First-principles data

In diffusion along the Ir(111)/Ti-terminated TiN(111) coincidence interface, matched at 16:13 surface cells, rotated by 13.9°, TiN strained by 0.8% and 0.8% by RPBE (remark: the same calculation in r2SCAN missed its lab check; an idealized interface) → energy of the substitutional In above the most stable state of In there 0.00 eV